Task: estimate the r2SCAN+SOC result for the (110) surface of BaPtPdAl2 (Cmme) (4.5 Å film) (remark: doubtful).
Answer: density of states within about 0.2 eV of the Fermi level 0.488 states/eV per atom

Q: What does vdW-DF3-opt2 give for the (110) surface of Sc3ZnAl2 (P4/mmm) (9.3 Å film)?
A: The density of states within about 0.2 eV of the Fermi level is 0.740 states/eV per atom.

Q: What does PBEsol give for the Au6Ag2In(010) surface (No. 12) (slab thickness = 8.3 Å) (remark: doubtful)?
A: The density of states within about 0.2 eV of the Fermi level is 0.333 states/eV per atom.

Task: estimate the r2SCAN result for the (100) surface of HfPtPdCu (I-4m2) (9.9 Å film).
Answer: density of states within about 0.2 eV of the Fermi level 0.648 states/eV per atom